First-principles data

[DFT-r2SCAN] Fe5SiC (space group Cmc2_1): ρλ product along the least favorable axis = 32.1 ×10⁻¹⁶ Ω m², spin polarisation of the current = 46 %
[r2SCAN+U] NiTi(PO4)2 (space group R3): Ni 3d orbital occupancy per atom = 8.2, barycentre of the filled part of the Ni 3d band referenced to the valence band edge Ev = -2.78 eV, Ti 3d orbital occupancy per atom = 1.9, barycentre of the filled part of the Ti 3d band referenced to the valence band edge Ev = -4.49 eV, P 3p orbital occupancy per atom = 1.0, barycentre of the filled part of the P 3p band referenced to the valence band edge Ev = -5.65 eV